Computed values

NiRh4In5 (P4/mmm) was studied in DFT (r2SCAN), where its σ_abs/V for a small spherical nanoparticle in water at λ = 400–700 nm equals 20 μm²/μm³ and its σ_abs/V for a small spherical nanoparticle in water at λ = 700–1350 nm equals 7.7 μm²/μm³.
Within DFT (r2SCAN), Sc2Fe3Co (P63/mmc) is found to have a σ_abs/V for a small spherical nanoparticle in water at λ = 400–700 nm of 15 μm²/μm³ and a σ_abs/V for a small spherical nanoparticle in water at λ = 700–1350 nm of 4.1 μm²/μm³.
YRh3C (Pm-3m) was studied in DFT (r2SCAN), where its σ_abs/V for a small spherical nanoparticle in water at λ = 400–700 nm equals 11 μm²/μm³ and its σ_abs/V for a small spherical nanoparticle in water at λ = 700–1350 nm equals 3.6 μm²/μm³.
Within r2SCAN+rVV10, GeTeSe (P21/m) is found to have a σ_abs/V for a small spherical nanoparticle in water at λ = 400–700 nm of 11 μm²/μm³ and a σ_abs/V for a small spherical nanoparticle in water at λ = 700–1350 nm of 3.3 μm²/μm³.
Sc3Ag2Al (P4/mmm) was studied in DFT (r2SCAN), where its σ_abs/V for a small spherical nanoparticle in water at λ = 400–700 nm equals 23 μm²/μm³ and its σ_abs/V for a small spherical nanoparticle in water at λ = 700–1350 nm equals 6.7 μm²/μm³.
Within DFT (r2SCAN), NiCu3Au2 (Cmmm) is found to have a σ_abs/V for a small spherical nanoparticle in water at λ = 400–700 nm of 21 μm²/μm³ and a σ_abs/V for a small spherical nanoparticle in water at λ = 700–1350 nm of 3.6 μm²/μm³.
Within DFT (r2SCAN), Sr2PdZn4Ga3 (P-4m2) is found to have a σ_abs/V for a small spherical nanoparticle in water at λ = 400–700 nm of 21 μm²/μm³ and a σ_abs/V for a small spherical nanoparticle in water at λ = 700–1350 nm of 5.1 μm²/μm³.
Ac3Al4Si6 (P-3m1) was studied in DFT (r2SCAN), where its σ_abs/V for a small spherical nanoparticle in water at λ = 400–700 nm equals 12 μm²/μm³ and its σ_abs/V for a small spherical nanoparticle in water at λ = 700–1350 nm equals 7.2 μm²/μm³.
Within r2SCAN+rVV10, La3TeS2 (P-3m1) is found to have a σ_abs/V for a small spherical nanoparticle in water at λ = 400–700 nm of 30 μm²/μm³ and a σ_abs/V for a small spherical nanoparticle in water at λ = 700–1350 nm of 15 μm²/μm³.
LaSbO (I4/mmm) was studied in DFT (r2SCAN), where its σ_abs/V for a small spherical nanoparticle in water at λ = 400–700 nm equals 33 μm²/μm³ and its σ_abs/V for a small spherical nanoparticle in water at λ = 700–1350 nm equals 1.7 μm²/μm³.
Co2CrGa Heusler alloy was studied in DFT (r2SCAN), where its σ_abs/V for a small spherical nanoparticle in water at λ = 400–700 nm equals 6.5 μm²/μm³ and its σ_abs/V for a small spherical nanoparticle in water at λ = 700–1350 nm equals 4.4 μm²/μm³.
Sc5Pt6Sn (Immm) was studied in DFT (r2SCAN), where its σ_abs/V for a small spherical nanoparticle in water at λ = 400–700 nm equals 26 μm²/μm³ and its σ_abs/V for a small spherical nanoparticle in water at λ = 700–1350 nm equals 4.7 μm²/μm³.
CaSnSe2F (P4/nmm) was studied in r2SCAN+rVV10, where its σ_abs/V for a small spherical nanoparticle in water at λ = 400–700 nm equals 9.3 μm²/μm³ and its σ_abs/V for a small spherical nanoparticle in water at λ = 700–1350 nm equals 19 μm²/μm³.
C18H8N4Se2Te2 (P-1) was studied in r2SCAN+rVV10, where its σ_abs/V for a small spherical nanoparticle in water at λ = 400–700 nm equals 6.7 μm²/μm³ and its σ_abs/V for a small spherical nanoparticle in water at λ = 700–1350 nm equals 4.1 μm²/μm³.
La2RuRh3Sb4 (P-4m2) was studied in DFT (r2SCAN), where its σ_abs/V for a small spherical nanoparticle in water at λ = 400–700 nm equals 18 μm²/μm³ and its σ_abs/V for a small spherical nanoparticle in water at λ = 700–1350 nm equals 6.6 μm²/μm³.
Ti8Si2C3N3 (P-3m1) was studied in DFT (r2SCAN), where its σ_abs/V for a small spherical nanoparticle in water at λ = 400–700 nm equals 17 μm²/μm³ and its σ_abs/V for a small spherical nanoparticle in water at λ = 700–1350 nm equals 4.5 μm²/μm³.
Within DFT (r2SCAN), LaCu2GeSi (I4mm) is found to have a σ_abs/V for a small spherical nanoparticle in water at λ = 400–700 nm of 15 μm²/μm³ and a σ_abs/V for a small spherical nanoparticle in water at λ = 700–1350 nm of 6.8 μm²/μm³.
Hf2TiRh9 (P4/mmm) was studied in DFT (r2SCAN), where its σ_abs/V for a small spherical nanoparticle in water at λ = 400–700 nm equals 10 μm²/μm³ and its σ_abs/V for a small spherical nanoparticle in water at λ = 700–1350 nm equals 3.4 μm²/μm³.
Within DFT (r2SCAN), Mn3S4 (Fd-3m) is found to have a σ_abs/V for a small spherical nanoparticle in water at λ = 400–700 nm of 14 μm²/μm³ and a σ_abs/V for a small spherical nanoparticle in water at λ = 700–1350 nm of 13 μm²/μm³.
Within DFT (r2SCAN), CuZnSb (F-43m) is found to have a σ_abs/V for a small spherical nanoparticle in water at λ = 400–700 nm of 6.6 μm²/μm³ and a σ_abs/V for a small spherical nanoparticle in water at λ = 700–1350 nm of 6.7 μm²/μm³.
Within DFT (r2SCAN), Sc4Co (I41/amd) is found to have a σ_abs/V for a small spherical nanoparticle in water at λ = 400–700 nm of 16 μm²/μm³ and a σ_abs/V for a small spherical nanoparticle in water at λ = 700–1350 nm of 5.9 μm²/μm³.
Within DFT (r2SCAN), LaMgMnGe2 (I-4m2) is found to have a σ_abs/V for a small spherical nanoparticle in water at λ = 400–700 nm of 14 μm²/μm³ and a σ_abs/V for a small spherical nanoparticle in water at λ = 700–1350 nm of 5.6 μm²/μm³.
MgAl2 (I41/amd) was studied in DFT (r2SCAN), where its σ_abs/V for a small spherical nanoparticle in water at λ = 400–700 nm equals 4.0 μm²/μm³ and its σ_abs/V for a small spherical nanoparticle in water at λ = 700–1350 nm equals 1.4 μm²/μm³.
Sc5Pd4Au (P4/mmm) was studied in DFT (r2SCAN), where its σ_abs/V for a small spherical nanoparticle in water at λ = 400–700 nm equals 31 μm²/μm³ and its σ_abs/V for a small spherical nanoparticle in water at λ = 700–1350 nm equals 6.4 μm²/μm³.